Computed values

* Yb2NiPdSb2 (P-4m2): HSE06 (remark: 4f levels left out) theoretical band gap 0.0 eV
* Ti2NbWC3 (Cm): PBEsol (remark: doubtful: the average over energy may be far from the value at the Fermi level itself, and can even change the other way) electronic density of states near the Fermi level (within about 0.2 eV) 0.384 states/eV per atom
* Ga4SbBi3 (R3m), +2.25% shear strain between [1-100] and [0001]: PBEsol electronic density of states near the Fermi level (within about 0.2 eV) 0.085 states/eV per atom, strain energy 0.971 meV per atom, shear stress component 0.447 GPa
* Cs3SbF6 (R3), on the lattice of Rb3SbF6: MS-PBEl m_e* 1.33 m_e